SiMe2Cl2 adsorbed on Ru(0001), with a quarter layer of O in hcp hollows (2×2), 0.99 intact molecules per nm² by rev-vdW-DF2 (remark: at best metastable, as a reacted form is lower in r2SCAN+rVV10) => shortest adsorbate–surface Cl–Ru distance 2.57 angstrom